According to r²SCAN, Na2SnOTe [Immm] has a mean atomic volume of 25.1 A^3/atom.
At the r2SCAN+D4 level, NOCl (nitrosyl chloride) [Pnma, #62] shows a mass density of 1.79 g/cm³ and a formation energy ΔE_cp relative to the most competing phases of 116 meV per atom.
At the r²SCAN level, ScHfOs2 [Fm-3m] shows a heat of formation of -0.61 eV/atom.
According to r2SCAN+rVV10, NaWO2N [Pmc21] has a magnetic moment of 0.00 μ_B/atom.